## Sr₂Rh₃ZnSb₄ (No. 115)
r²SCAN results
wavelength (dip in reflectance): 440 nm
reflectance (dip in reflectance): 26 %

## CsBaHg4 (P6/mmm)
r²SCAN results
energy of formation: -0.43 eV/atom

## ZrPS (No. 71)
r²SCAN results
colour CIELAB (L*): 68
colour CIELAB (a*): -1
colour CIELAB (b*): -6
colour CIELAB (C*): 6

## Sc₂HfAs₂ (No. 127)
r²SCAN results
elastic constant (C11): 208 GPa
elastic constant (C12): 61.7 GPa
elastic constant (C13): 58.7 GPa
elastic constant (C33): 177 GPa
elastic constant (C44): 65.9 GPa
elastic constant (C66): 81.6 GPa

## Ca₂LaScS₄ (No. 10)
r²SCAN results
mean Bader basin volume (Ca): 13.3 Å³
mean Bader basin volume (La): 21.3 Å³
mean Bader basin volume (Sc): 12.1 Å³
mean Bader basin volume (S): 29.6 Å³

## HfGe (Fm-3m)
r²SCAN results
mean Bader basin volume (Hf): 14.7 Å³
mean Bader basin volume (Ge): 25.1 Å³

## Sr₃WO₆ (No. 148)
r²SCAN results
field gradient Vzz (Sr): -3.18 ×10²¹ V/m²
field gradient's asymmetry (Sr): 0.64
quadrupole coupling size (Sr): 23.5 MHz
highest NQR line (Sr): 3.78 MHz

## ZnTiO₃ (No. 2)
r²SCAN results
mean Bader basin volume (Zn): 10.5 Å³
mean Bader basin volume (Ti): 7.8 Å³
mean Bader basin volume (O): 16.7 Å³

## InCr₂V₂Te₈ (No. 44)
r²SCAN+rVV10 results
plasma frequency: 0.44 eV
rms Fermi velocity: 1.25 ×10⁵ m/s
resistivity times mean free path: 357 ×10⁻¹⁶ Ω m²
lowest plasma frequency: 0.38 eV
highest plasma frequency: 0.52 eV
resistivity times mean free path along best axis: 242 ×10⁻¹⁶ Ω m²

## Ti₂Pt₂GaBi (No. 122)
r²SCAN shifted to the HSE06 gap results
theoretical onset above band gap: 0.35 eV
onset of direct absorption at 10 per μm: 1.75 eV
direct absorption at 589 nm: 37 per μm
efficiency of an ideal solar cell 0.5 μm thick by direct absorption: 23.6 %

## AuTeO₄ (No. 12)
r²SCAN results
energy of formation: -0.60 eV/atom

## HgSn₂Bi₂ (No. 12)
r²SCAN+rVV10 results
volume: 28.7 Å³/atom

## Sc₃Cu₈In (No. 156)
r²SCAN results
mean Bader charge (Sc): 1.53 e
mean Bader charge (Cu): -0.57 e
mean Bader charge (In): -0.06 e

## Mg₇IrPt₂ (No. 156)
r²SCAN results
energy of formation: -0.52 eV/atom

## full-Heusler Fe2TiGe (Fm-3m)
r²SCAN results
electrons per atom (filled shells, Fe 3d): 7.1
band centre from the valence band top (filled shells, Fe 3d): -1.91 eV
electrons per atom (filled shells, Ti 3d): 3.0
band centre from the valence band top (filled shells, Ti 3d): -2.66 eV
electrons per atom (filled shells, Ge 4s): 1.3
band centre from the valence band top (filled shells, Ge 4s): -10.34 eV

## Zr₂CSe (No. 160)
r²SCAN results
plasma frequency: 1.73 eV
rms Fermi velocity: 4.07 ×10⁵ m/s
resistivity times mean free path: 69.7 ×10⁻¹⁶ Ω m²
lowest plasma frequency: 1.37 eV
highest plasma frequency: 1.89 eV
resistivity times mean free path along best axis: 60.3 ×10⁻¹⁶ Ω m²

## AlHI (No. 2)
r²SCAN+rVV10 results
electron mass (at 20° from [1−11]): 0.32 m_e
electron mass (at 12° from [10−1]): 0.88 m_e
electron mass (at 20° from [110]): 1.2 m_e

## YScCuZn (F-43m)
r²SCAN results
absorption of a small sphere in water (400 to 700 nm): 23 μm²/μm³
absorption of a small sphere in water (700 to 1350 nm): 8.6 μm²/μm³

## NaLi₂TaO₄ (No. 121)
r²SCAN results
volume: 11.9 Å³/atom

## CdScNpO₆ (No. 163)
r²SCAN results
electrons per atom (filled shells, Cd 4d): 9.9
band centre from the valence band top (filled shells, Cd 4d): -6.31 eV
electrons per atom (filled shells, Sc 3d): 1.1
band centre from the valence band top (filled shells, Sc 3d): -2.42 eV
electrons per atom (filled shells, Np 6d): 1.7
band centre from the valence band top (filled shells, Np 6d): -3.44 eV

## Rb₆Ge₂O₇ (No. 14)
r²SCAN results
mean Bader charge (Rb): 0.84 e
mean Bader charge (Ge): 2.36 e
mean Bader charge (O): -1.39 e

## Ca₂MgAg₃Ga₄ (No. 115)
r²SCAN results
theoretical band gap: 0.00 eV

## CoPt₂Cu (No. 166)
r²SCAN results
mean Bader basin volume (Co): 10.6 Å³
mean Bader basin volume (Pt): 16.3 Å³
mean Bader basin volume (Cu): 11.1 Å³

## Li₂TaNbOs₂Si₂ (No. 115)
HSE06 results
theoretical least direct gap: 2.18 eV
theoretical band gap with spin-orbit coupling: 0.75 eV
theoretical least direct gap with spin-orbit coupling: 2.13 eV

## LiNd₆O₄(BO₃)₃F₂ (No. 15)
r²SCAN results
electron density of states mass: 2.3 m_e
effective density of conduction states at 300 K: 8.6e+19 per cm³
distance to the next conduction band: 0.00 eV
hole mass: 14 m_e
hole density of states mass: 14 m_e
effective density of valence states at 300 K: 1.3e+21 per cm³

## C₁₀H₉ClO₃ (No. 2)
r²SCAN+SOC results
valence spin splitting: 0.00 meV
valence spin splitting coefficient α: 0.00 eV Å
conduction spin splitting: 0.00 meV
conduction spin splitting coefficient α: 0.00 eV Å

## Ni₃PtCu₃ (No. 176)
r²SCAN results
quadrupole coupling size (Cu): 5.33 MHz
highest NQR line (Cu): 2.67 MHz

## Ba₂MgPd₃Sn₄ (No. 115)
r²SCAN results
mean Bader charge (Ba): 1.26 e
mean Bader charge (Mg): 1.46 e
mean Bader charge (Pd): -0.89 e
mean Bader charge (Sn): -0.32 e

## NbIrIn (No. 189)
r²SCAN results
energy of formation: -0.36 eV/atom

## NaCuTiSeS₂ (No. 63)
r²SCAN results
sunlight absorbed by an opaque piece: 65 %
daylight through a 10 nm film: 50 %
width of hyperbolic range: 0.00 eV
mean interband ε2 from 800 to 2500 nm: 7.7

## Tl3Sc3PaS8 (R-3m)
r²SCAN+rVV10 results
distance to the next valence band of its spin: 1.14 eV

## Rb2USi4O12 (P-1)
r²SCAN results
energy of formation: -3.00 eV/atom